Calculated properties

When C2H6Se6 [P21/c, monoclinic] is calculated with vdW-DF-C09, the conduction-band effective mass is 1.46 m_0. When Pd5NiGe4 [Pm, monoclinic] (uniaxial strain ∥ [100]: +1.5%, transverse dimensions constant) is calculated with HSE06 hybrid DFT, the computed band-gap energy is 0.00 eV. When Zr3PtNiZnAl3 [P-6, hexagonal] is calculated with GGA-PBEsol, the bulk modulus B0 is 143 GPa. When Na2ZrSeO6 [R-3, rhombohedral] (fixed Na2ZrTeO6 cell) is calculated with HSEsol, the computed minimum direct band gap is 2.711 eV. When SbNO2F6 [Cmmm, orthorhombic] is calculated with r²SCAN+D3(BJ) (remark: doubtful), the harmonic average of the effective mass of holes over crystal directions is 4.402 m_0. When V3GaO8 [Cm, monoclinic] (spin-unpolarized) is calculated with GAM (remark: doubtful: it includes the strain energy of another functional's geometry), the energy relative to the ferromagnetically initialized configuration is 131.4 meV per V atom. When YCo2In [P63/mmc, hexagonal] is calculated with DFT-LDA, the computed band-gap energy is 0.00 eV. When SrAu2SiS4 [I222] is calculated with AM05, the computed band-gap energy is 1.22 eV. We ran GGA-PBEsol on InPbIO6 [P312, trigonal] and found that its conduction-band effective mass is 0.49 m_0. We ran r2SCAN meta-GGA on PtZnC4N4 [P42/mcm] (at 3 GPa) and found that its harmonic average of the effective mass of holes over crystal directions is 7.756 m_0. We ran HSE06 hybrid DFT on ordered Al0.6In0.4P0.4Sb0.6 [Cm, monoclinic] (fixed Al3In2As2Sb3 cell) and found that its computed band-gap energy is 1.23 eV. We ran DFT-LDA on krypton [Fm-3m, cubic] (under 4 GPa pressure) and found that its cell volume per atom is 29.5 Å^3/atom. We ran SCAN+rVV10 on CdB2O3F2 [P31m, trigonal] and found that its computed minimum direct band gap is 3.653 eV. We ran TPSS on CoPt4Ni3Si4 [Pm] and found that its computed band-gap energy is 0.00 eV. When ordered GaTe0.5Se0.5 [P-6m2, hexagonal] is calculated with BLYP+D3(BJ) (remark: doubtful: it relaxed to a cell whose proportions differ from the given one's by over 8%), the elastic stiffness coefficient c44 is 17.03 GPa and the ν_VRH is 0.252. When Bi12HfO20 [I23, cubic] (biaxial ε∥ = +2.4%, (001) plane) is calculated with GGA-PBEsol, the harmonic average of the effective mass of holes over crystal directions is 1.042 m_0, the strain energy per atom is 6.614 meV per atom and the mean in-plane stress σ∥ (positive = tensile) is 2.908 GPa. When CClN [Pmmn, orthorhombic] is calculated with r²SCAN+D3(BJ), the computed minimum direct band gap is 6.378 eV. We ran GGA-PBEsol on Sr2YBiO2Te3 [Cm] (-2.4% biaxial strain in the (001) plane) and found that its harmonic average of the effective mass of holes over crystal directions is 0.501 m_0, its strain energy per atom is 8.918 meV per atom and its mean in-plane stress σ∥ (positive = tensile) is -2.253 GPa. When ordered Mg0.6Hg0.4Se0.4Te0.6 [Imm2, orthorhombic] is calculated with r2SCAN meta-GGA, the computed minimum direct band gap is 0.981 eV. When Ge3Sn4C3 [R3m, rhombohedral] (under 5 GPa pressure) is calculated with r2SCAN meta-GGA, the volume change is -5.994 %. We ran HSE06 hybrid DFT on silver metasilicate [P212121, orthorhombic] and found that its computed band-gap energy is 2.04 eV. We ran HLE17 on Sr2CuSb2O8 [C2/m] (on the lattice of Sr2CuP2O8) and found that its magnetization M is 0.08 μB/atom. We ran r2SCAN meta-GGA on EuAu [Cmcm, orthorhombic] and found that its average DOS within approximately ±0.2 eV of the Fermi level is 1.206 states/eV per atom, its ⟨vF⟩ is 2.586 10⁵ m/s, its spin polarization near EF is 57.69 % and its highest spin moment of any atom is 6.563 Bohr magnetons. We ran SevenNet-l3i5 (machine-learned potential) on Mg2HgSSe2 [Cmc21, orthorhombic] (remark: without LO-TO splitting) and found that its ω_max(Γ) is 317 cm-1.